transition-state theory on HSE06-D3(BJ)//r2SCAN+rVV10 gives the reaction GeH3* → GeH2* + H* (decomposition of an adsorbed fragment; the group's H moves to a surface Si atom that is three or more bonds from its site, and its Ge atom bonds to a surface Si atom that is two bonds from its site) at the two atoms of one dimer (Si-GeH3 and Si-H) on otherwise clean Si(001)-2×1, with one P atom just under the site (2.36 nm² cell) (remark: r2SCAN+rVV10 missed its lab check on barriers; a bare dimer is flat rather than buckled in some state; its electronic state is in doubt) a common logarithm of the reaction rate constant over the barrier (s⁻¹) at T = 400 °C of 7.5, a common logarithm of the reaction rate constant over the barrier (s⁻¹) at T = 600 °C of 8.7, a common logarithm of the reaction rate constant over the barrier (s⁻¹) at T = 800 °C of 9.5 and a common logarithm of the reaction rate constant over the barrier (s⁻¹) at T = 1000 °C of 10.0.
transition-state theory on RPBE//r2SCAN+rVV10 predicts that the etch step (*Si)SiF3 + HF(g) + H2O(g) → *SiH + H2O(g) + SiF4(g) (HF breaking the last Si-Si back bond, with H2O as the proton's relay; once the site has reacted with 2 HF) on Si(111) whose top-layer Si atoms each carry one H (in-plane supercell area: 1.15 nm2) (remark: r2SCAN+rVV10 missed its lab check on barriers; a lower path may exist) has a base-10 logarithm of the forward rate constant in s⁻¹ at 25 °C, with the adsorbed state as the initial state of -4.9.
transition-state theory on HSE06-D3(BJ)//r2SCAN+rVV10 predicts that the reaction O-H* + Hf(NEtMe)4 → O-Hf(NEtMe)3* + HNEtMe (first ligand exchange) on hydroxylated h-La<sub>2</sub>O<sub>3</sub>(0001) with 10.0 OH/nm² (1.20 nm² simulation cell) (remark: r2SCAN+rVV10 missed its lab check on barriers; crowded by its periodic images) has a base-10 logarithm of the rate constant (s⁻¹) at 100 °C, with the adsorbed state as the initial state of 10.5, a base-10 logarithm of the rate constant (s⁻¹) at 200 °C, with the adsorbed state as the initial state of 11.0, a base-10 logarithm of the rate constant (s⁻¹) at 300 °C, with the adsorbed state as the initial state of 11.3 and a base-10 logarithm of the rate constant (s⁻¹) at 400 °C, with the adsorbed state as the initial state of 11.5.
transition-state theory on r2SCAN+rVV10 gives the reaction H* + H* → H2(g) (recombinative desorption) at two bonded surface atoms (Ga-H and P-H) on otherwise uncovered (110) surface of In<sub>0.5</sub>Ga<sub>0.5</sub>P (1.36 nm² simulation cell) (remark: this method missed its lab check on barriers; a higher saddle may lie on the way; one random arrangement of the alloy) a common logarithm of the reaction rate constant over the barrier (s⁻¹) at T = 400 °C of 1.7, a common logarithm of the reaction rate constant over the barrier (s⁻¹) at T = 550 °C of 3.8 and a common logarithm of the reaction rate constant over the barrier (s⁻¹) at T = 700 °C of 5.3.
transition-state theory on ωB97M-V//r2SCAN+rVV10 predicts that the reaction SiH2Cl2(g) → SiH2Cl* + Cl* (dissociative adsorption) at the two atoms of one dimer (bare Si and bare Si) on otherwise H-terminated Si<sub>0.5</sub>Ge<sub>0.5</sub>(001)-(2×1), coherently strained to Si (−2.0% strain) (2.36 nm² simulation cell) (remark: r2SCAN+rVV10 missed its lab check on barriers; one random arrangement of the alloy) has a base-10 logarithm of the rate constant (s⁻¹) at 800 °C, with the adsorbed state as the initial state of 11.1 and a base-10 logarithm of the rate constant (s⁻¹) at 1000 °C, with the adsorbed state as the initial state of 11.2.
transition-state theory on ωB97M-V//r2SCAN+rVV10 predicts that the etch step *Hf + *OH + HF(g) → *Hf-F + H2O(g) (HF turning OH into H2O) on monoclinic HfO<sub>2</sub>(-111), hydroxylated (2.3 nm⁻² terminal OH, 2.3 nm⁻² bridging OH, 2.3 nm⁻² H<sub>2</sub>O) (in-plane supercell area: 1.31 nm2) (remark: not checked against measurements; the products lie above the transition state) has a base-10 logarithm of the forward rate constant in s⁻¹ at 25 °C, with the adsorbed state as the initial state of 11.0, a base-10 logarithm of the forward rate constant in s⁻¹ at 250 °C, with the adsorbed state as the initial state of 11.6 and a base-10 logarithm of the forward rate constant in s⁻¹ at 600 °C, with the adsorbed state as the initial state of 11.9.
transition-state theory on ωB97M-V//r2SCAN+rVV10 with a CCSD(T) cluster correction predicts that the reaction Si3H8(g) + H* → SiH3* + Si2H6(g) (exchange with a surface group; the molecule's Si atom gives one of its own H atoms to the leaving group, and takes the surface's) at a surface Si atom on Si<sub>0.75</sub>Ge<sub>0.25</sub>(001)-2×1 with H surface coverage, in-plane lattice constant fixed to that of Si (ε = −1.0%) (2.36 nm² simulation cell) (remark: not checked against measurements; one random arrangement of the alloy) has a base-10 logarithm of the rate constant (s⁻¹) at 800 °C, with the adsorbed state as the initial state of 3.5 and a base-10 logarithm of the rate constant (s⁻¹) at 1000 °C, with the adsorbed state as the initial state of 5.0.
transition-state theory on r2SCAN+rVV10 gives the reaction PH3(g) → PH2* + H* (dissociative adsorption; PH2 goes to the Si atom and H to the C atom) at the two atoms of one dimer (bare Si and bare C) on clean Si(001)-2×1 (2.36 nm² cell) (remark: this method missed its lab check on barriers; the adsorbed state is at another site) a base-10 logarithm of the rate constant (s⁻¹) at 400 °C, with the adsorbed state as the initial state of 5.6, a base-10 logarithm of the rate constant (s⁻¹) at 600 °C, with the adsorbed state as the initial state of 7.2, a base-10 logarithm of the rate constant (s⁻¹) at 800 °C, with the adsorbed state as the initial state of 8.2 and a base-10 logarithm of the rate constant (s⁻¹) at 1000 °C, with the adsorbed state as the initial state of 8.9.
transition-state theory on rev-vdW-DF2//r2SCAN+rVV10 predicts that the reaction MoO2Cl2 → MoO2Cl* + Cl* (dissociative adsorption) on Ge(100)-p(2×2) with tilted dimers and no adsorbates (1.28 nm² simulation cell) (remark: r2SCAN+rVV10 missed its lab check on barriers) has a base-10 logarithm of the rate constant (s⁻¹) at 100 °C, with the adsorbed state as the initial state of 11.0, a base-10 logarithm of the rate constant (s⁻¹) at 200 °C, with the adsorbed state as the initial state of 11.4, a base-10 logarithm of the rate constant (s⁻¹) at 300 °C, with the adsorbed state as the initial state of 11.6 and a base-10 logarithm of the rate constant (s⁻¹) at 400 °C, with the adsorbed state as the initial state of 11.8.
transition-state theory on RPBE//r2SCAN+rVV10 predicts that the reaction F* + H* → HF (ligand's removal by adsorbed hydrogen; following HF → F* + H*) on bare Rh(111) (0.99 nm² cell) (remark: not checked against measurements; its electronic state is in doubt; r2SCAN+rVV10's magnetism here may be an artefact) has a common logarithm of the reaction rate constant over the barrier (s⁻¹) at T = 100 °C of 5.3, a common logarithm of the reaction rate constant over the barrier (s⁻¹) at T = 200 °C of 7.1, a common logarithm of the reaction rate constant over the barrier (s⁻¹) at T = 300 °C of 8.2 and a common logarithm of the reaction rate constant over the barrier (s⁻¹) at T = 400 °C of 9.1.
transition-state theory on RPBE//r2SCAN+rVV10 gives the etch step (*N)2SiF2 + HF(g) + NH3(g) → (*N)SiF3 + *NH + NH3(g) (HF breaking the Si-N back bond, with NH3 as the proton's relay; once the site has reacted with 1 HF; the site also has a dative bond to *NH2) on β-Si3N4(0001) with 6.0 NH2 and 6.0 NH per nm² (1.50 nm² cell) (remark: r2SCAN+rVV10 missed its lab check on barriers) a base-10 logarithm of the forward rate constant in s⁻¹ at 25 °C, with the adsorbed state as the initial state of -22.7, a base-10 logarithm of the forward rate constant in s⁻¹ at 250 °C, with the adsorbed state as the initial state of -7.7 and a base-10 logarithm of the forward rate constant in s⁻¹ at 600 °C, with the adsorbed state as the initial state of 0.3.
transition-state theory on rev-vdW-DF2//r2SCAN+rVV10 gives the reaction O-H* + O-ZrCl3* → (O)2ZrCl2* + HCl (later ligand exchange; following O-H* + ZrCl4 → O-ZrCl3* + HCl; the grafted Zr is bonded to one O and one OH of the surface) on amorphous SiO<sub>2</sub> surface with an OH density of 4.1 nm⁻² (1.45 nm² simulation cell) (remark: r2SCAN+rVV10 missed its lab check on barriers; a higher saddle may lie on the way; one patch of a glass that a learned potential made; the products lie above the transition state; the saddle may be that of another motion) a common logarithm of the reaction rate constant over the barrier (s⁻¹) at T = 100 °C of 8.1, a common logarithm of the reaction rate constant over the barrier (s⁻¹) at T = 200 °C of 9.0, a common logarithm of the reaction rate constant over the barrier (s⁻¹) at T = 300 °C of 9.7 and a common logarithm of the reaction rate constant over the barrier (s⁻¹) at T = 400 °C of 10.1.
transition-state theory on ωB97M-V//r2SCAN+rVV10 gives the ligand transfer F* + SnCl4 → Cl* + SnFCl3, which hands Cl to a top Ga atom (originally bonded to 3 F and 2 O) on fluorinated β-Ga<sub>2</sub>O<sub>3</sub> (010) surface with an F coverage of 11.6 nm⁻² (in-plane supercell area: 1.37 nm2) (remark: r2SCAN+rVV10 missed its lab check on barriers; a higher saddle may lie on the way; a lower path may exist; the barrier may be largely the molecule's release from another site; the products lie above the transition state; the surface is metastable, as it has a lower form) a base-10 logarithm of the forward rate constant in s⁻¹ at 150 °C, with the adsorbed state as the initial state of 5.5, a base-10 logarithm of the forward rate constant in s⁻¹ at 250 °C, with the adsorbed state as the initial state of 6.9 and a base-10 logarithm of the forward rate constant in s⁻¹ at 350 °C, with the adsorbed state as the initial state of 7.8.
transition-state theory on RPBE//r2SCAN+rVV10 predicts that the reaction C5H5* + H* → CpH (ligand's removal by adsorbed hydrogen; following CpH → C5H5* + H*) on clean Ru(0001) (1.01 nm² simulation cell) (remark: not checked against measurements; the products lie above the transition state) has a common logarithm of the reaction rate constant over the barrier (s⁻¹) at T = 100 °C of 2.6, a common logarithm of the reaction rate constant over the barrier (s⁻¹) at T = 200 °C of 4.8, a common logarithm of the reaction rate constant over the barrier (s⁻¹) at T = 300 °C of 6.3 and a common logarithm of the reaction rate constant over the barrier (s⁻¹) at T = 400 °C of 7.3.
transition-state theory on r2SCAN+rVV10 predicts that the reaction B(C2H5)3(g) → B(C2H5)2* + C2H5* (dissociative adsorption; B(C2H5)2 goes to the N atom and C2H5 to the In atom) at two bonded surface atoms (bare In and bare N) on bare InN(10-10) surface (1.61 nm² simulation cell) (remark: this method missed its lab check on barriers) has a base-10 logarithm of the rate constant (s⁻¹) at 400 °C, with the adsorbed state as the initial state of 10.2, a base-10 logarithm of the rate constant (s⁻¹) at 550 °C, with the adsorbed state as the initial state of 10.7 and a base-10 logarithm of the rate constant (s⁻¹) at 700 °C, with the adsorbed state as the initial state of 11.0.
transition-state theory on rev-vdW-DF2//r2SCAN+rVV10 predicts that the reaction Ga(C2H5)3(g) → Ga(C2H5)2* + C2H5* (dissociative adsorption) at the two atoms of one dimer (bare As and bare As) on clean GaAs(001)-c(4×4)β surface (at the center dimer of a dimer block, 1.28 nm² supercell) (remark: r2SCAN+rVV10 missed its lab check on barriers) has a base-10 logarithm of the rate constant (s⁻¹) at 400 °C, with the adsorbed state as the initial state of 1.8, a base-10 logarithm of the rate constant (s⁻¹) at 550 °C, with the adsorbed state as the initial state of 3.7 and a base-10 logarithm of the rate constant (s⁻¹) at 700 °C, with the adsorbed state as the initial state of 5.0.